Calculated properties

Task: estimate the OFR2 result for W₈TiTa (P-1).
Answer: mean density of states in a window of roughly ±0.4 eV centred on EF 0.509 states/eV per atom

Q: What does GGA-PBEsol give for Pt₂FeSc (C2/m)?
A: The mean density of states in a window of roughly ±0.4 eV centred on EF is 0.789 states/eV per atom, the spin polarization P close to the Fermi level is -77.10 % and the highest spin moment of any atom is 2.701 μB.

Q: What does LDA give for Al₃Fe₂ (I4/mmm)?
A: The mean density of states in a window of roughly ±0.4 eV centred on EF is 0.941 states/eV per atom and the highest spin moment of any atom is 0.001 μB.

Q: What does vdW-DF-C09 give for Au₄Nb (C2/m)?
A: The mean density of states in a window of roughly ±0.4 eV centred on EF is 0.762 states/eV per atom.

Task: estimate the TPSS result for La3YC8 (Immm).
Answer: mean density of states in a window of roughly ±0.4 eV centred on EF 0.326 states/eV per atom

Q: What does optB88-vdW give for ScVSi (P4/nmm)?
A: The mean density of states in a window of roughly ±0.4 eV centred on EF is 0.833 states/eV per atom, the spin polarization P close to the Fermi level is 1.16 % and the highest spin moment of any atom is 0.202 μB.

Task: estimate the GGA-PBEsol result for Rh10SnPb (C2/m) (+1% uniaxial strain along [100]).
Answer: mean density of states in a window of roughly ±0.4 eV centred on EF 1.239 states/eV per atom, E(ε) − E(0) 1.039 meV atom⁻¹ and axial stress under uniaxial loading (tensile positive) 2.120 GPa

Q: What does HISS give for CoPdZn10 (C2/m)?
A: The mean density of states in a window of roughly ±0.4 eV centred on EF is 0.223 states/eV per atom.

Q: What does GGA-PBEsol give for Sn₂CuNi (P-3m1)?
A: The mean density of states in a window of roughly ±0.4 eV centred on EF is 0.430 states/eV per atom.

Q: What does LDA give for LaMn2AlGaC (P4mm)?
A: The mean density of states in a window of roughly ±0.4 eV centred on EF is 0.750 states/eV per atom, the spin polarization P close to the Fermi level is -17.71 % and the highest spin moment of any atom is 0.977 μB.

Q: What does LDA (VWN) give for Ni₂CoRu₂ (C2/m)?
A: The mean density of states in a window of roughly ±0.4 eV centred on EF is 1.354 states/eV per atom, the spin polarization P close to the Fermi level is -30.25 % and the highest spin moment of any atom is 1.683 μB.

Q: What does LDA give for germanium diselenide (GeSe₂) (P-3m1) (remark: doubtful)?
A: The mean density of states in a window of roughly ±0.4 eV centred on EF is 0.353 states/eV per atom.

Task: estimate the HSE result for SrTaP2O8 (C2/m) (-2% biaxial strain in the (001) plane).
Answer: mean density of states in a window of roughly ±0.4 eV centred on EF 0.169 states/eV per atom, E(ε) − E(0) 3.736 meV atom⁻¹ and average of the two in-plane principal stresses (tension taken as positive) -2.287 GPa

Q: What does SG4 give for Ag₄Pt₅ (I4/mmm)?
A: The mean density of states in a window of roughly ±0.4 eV centred on EF is 0.780 states/eV per atom.

Task: estimate the optB88-vdW result for NiSbAs (P2₁/c).
Answer: mean density of states in a window of roughly ±0.4 eV centred on EF 0.403 states/eV per atom

Task: estimate the HSE12s result for Sn₄Mn₄In₃Li (I4mm).
Answer: mean density of states in a window of roughly ±0.4 eV centred on EF 0.257 states/eV per atom, spin polarization P close to the Fermi level 9.89 % and highest spin moment of any atom 4.596 μB